Calculated properties

| Crystal | Case | Method | Remark | Result |
|---|---|---|---|---|
| splitting of surface-bound CH3CH(CH3)OH into surface-bound CH3CH(CH2)OH and H on the molybdenum (110) surface already carrying 2.3 ethylcyclopentadienyl ligands per square nanometer | 1.75 nm² cell | optB88-vdW//rev-vdW-DF2 | the same calculation in rev-vdW-DF2 missed its lab check on clean surfaces' barriers; the clean surface's cell may differ in width | E_TS(covered) − E_TS(clean), both relative to the gas phase 0.65 eV |
| Ga-Zn-O in the amorphous phase (Ga:Zn at. ratio 1:1) | Zn atom (bonded to 4 O; 3.04 Å from the defect) at an O vacancy with one H 2.2 Å away (charge -1; as H on metal; the missing O was bonded to 2 Ga and 2 Zn; the metals nearest to the vacant site are Ga at 1.4 Å, Ga at 1.6 Å, Zn at 2.1 Å, Zn at 2.6 Å and Zn at 2.7 Å) | HSE06 on r²SCAN geometries | such values missed their lab check; a learned potential made the glass; metals trap two of the electrons | ⁶⁷Zn quadrupole coupling C_Q (eQV_zz/h) 15.4 MHz |
| a bilayer of SnSSe (S-Sn-Se from the bottom) in AbC CbA stacking | sites lettered from the bottom, anions in capitals | HSE06-D3(BJ) on r²SCAN+rVV10 geometries | not checked against measurements | potential step (top vacuum minus bottom vacuum) 654.7 mV |
| rearranged form of amorphous Si3N4 with F and NH | one impact of a neutral 50 eV Ar atom, incident at 30° from the normal, on a line that passes 1.59 Å from H 1.0 Å below the top and 1.66 Å from N 1.8 Å below the top, slab at 0 K | PBEsol molecular dynamics | not checked against measurements; one trajectory, not a mean; a learned potential made the glass | max. Ar depth relative to the highest host atom (positive below, negative above) 3.64 Å; max. target-atom recoil energy 13.62 eV |